compound; system; theory; remark; result
SiClCH3* dissociation into CH3* and SiCl* on Ru(0001); -; rev-vdW-DF2; not checked against measurements; reaction energy (each species adsorbed separately) -0.11 eV
bare (110) face of molybdenum; "reaction BuSH → SBu* + H* (by S-H scission; BuSH = butanethiol), 1.12 nm² surface unit cell"; r2SCAN+rVV10; not checked against measurements; reaction energy (from the separated reactants to the adsorbed products) -3.78 eV
amorphous SiO2 after drying, with exposed, strained Si and a free OH coverage of 1.4 per nm²; reaction Mo(CO)6 → MoC6O6* (in which the surface's Si-O bond parts), 1.45 nm² surface unit cell; HSE06-D3(BJ)//r2SCAN+rVV10; "not checked against measurements; one patch of a glass that a learned potential made; the slab has a lower form"; reaction energy (from the separated reactants to the adsorbed products) -0.45 eV